H₂* → 2H* step on Ir(211) precovered with methylcyclopentadienyl (MeCp) at 2.2 per nm², slab area 1.82 × 10⁻¹⁴ cm² per cell / RPBE//rev-vdW-DF2 (remark: the barrier may be too high, as the path starts above the reactants' lowest state; the saddle is mainly another motion than the bond's breaking) / E_a of the reverse step, with the products adsorbed apart as the reference 1.41 eV / energy of the activated complex relative to the reactant in the gas phase 0.87 eV
I loss from SiH₂I₂* to give SiH₂I* and I* on the Si-terminated (101̄2) facet of NbSi₂ already carrying 13.7 Si adatoms per nm², slab area 1.53 × 10⁻¹⁴ cm² per cell / rev-vdW-DF2 (remark: this method missed its lab check on clean surfaces' barriers; the surface itself rearranges; the layer has a lower arrangement that the search missed) / E_a of the reverse step, with the products adsorbed apart as the reference 1.29 eV
the reaction CH3CH2I* → CH2CH2I* + H* on Rh(111) precovered with 9.9 CO per nm², 1.01 nm² cell / RPBE//rev-vdW-DF2 / E_a of the reverse step, with the products adsorbed apart as the reference 0.44 eV / energy of the activated complex relative to the reactant in the gas phase 2.74 eV / transition-state destabilization relative to the clean surface, both energies referenced to the gas (positive = less stable) 2.80 eV
the reaction N2H4* → 2 NH2* on Mo(110) precovered with 2.3 acac per nm², 1.75 nm² cell, acac: acetylacetonate / optB88-vdW//rev-vdW-DF2 (remark: the same calculation in rev-vdW-DF2 missed its lab check on clean surfaces' barriers; the layer rearranges into a lower form than its reference; the layer has a lower arrangement that the search missed) / E_a of the reverse step, with the products adsorbed apart as the reference 2.62 eV
the reaction AlH(CH3)2* → AlH(CH3)* + CH3* on Al-terminated Al3Ti(110) precovered with 3.6 N(CH3)2 per nm², 1.4 nm² cell / RPBE//rev-vdW-DF2 (remark: the layer rearranges into a higher form than its reference, and a lower one may exist; the saddle has no imaginary mode on a rigid slab) / E_a of the reverse step, with the products adsorbed apart as the reference 0.59 eV
the reaction SiH2I2* → SiHI2* + H* on Si-terminated C54-TiSi2(111) precovered with 8.8 Si per nm², 1.36 nm² cell / RPBE//rev-vdW-DF2 / E_a of the reverse step, with the products adsorbed apart as the reference 1.58 eV / energy of the activated complex relative to the reactant in the gas phase 1.29 eV
H loss from HCN* to give CN* and H* on the Si-terminated (110) facet of Mo₃Si already carrying 17.7 Si adatoms per nm², slab area 1.35 × 10⁻¹⁴ cm² per cell / RPBE//rev-vdW-DF2 (remark: the surface itself rearranges; the layer rearranges into a lower form than its reference; the search may have missed a lower arrangement of the layer; the saddle is mainly another motion than the bond's breaking) / E_a of the reverse step, with the products adsorbed apart as the reference 0.49 eV
the reaction Si3H8* → SiH3SiHSiH3* + H* on Ni-terminated δ-Ni2Si(100) (axes b < a < c) precovered with 13.4 Si per nm², 1.05 nm² cell / rev-vdW-DF2 (remark: this method missed its lab check on clean surfaces' barriers; the surface itself rearranges) / E_a of the reverse step, with the products adsorbed apart as the reference 1.87 eV